First-principles data

According to one-shot HSE06 on r²SCAN+rVV10 orbitals and geometries, a slab model of the antipolar orthorhombic Pbca ZrO2 (010) surface (free-standing, 5 cation layers) (Miller indices referred to a 10.1 × 5.3 × 5.1 Å cell, clean surface) (remark: not checked against measurements; the k-mesh can miss a band edge) has a bulk-referenced electron affinity (average of the two surfaces) of 4.11 eV.

According to r²SCAN+rVV10, an M-phase (P21/c) HfO2 (-101) film with 8 layers of metal ions and vacuum on both sides (surface loading of 1 HF for every 35 Å² of each face) (remark: not checked against measurements; sensitive to the arrangement of H; the k-mesh can miss a band edge) has a bulk-referenced electron affinity (average of the two surfaces) of 3.12 eV.

According to HSE06 on r²SCAN+rVV10 geometries, an M-phase (P21/c) Hf0.5Zr0.5O2 (010) film with 7 layers of metal ions and vacuum on both sides (Hf planes alternating with Zr planes, no capping or adsorbates) (remark: not checked against measurements; the k-mesh can miss a band edge) has a bulk-referenced electron affinity (average of the two surfaces) of 3.55 eV.